compound	space group	case	functional	quantum efficiency η at λ = 850 nm [%]	saturation photocurrent density [A/cm²]
InGe3As3Se	F222	wavelength: 850, thickness: 800, diameter: 10, bias: 2.8, gap: HSE06, bands: hse06	a photodiode's simulation (drift-diffusion, with HSE06's gap and carriers and r2SCAN's spectrum)	89	18758.4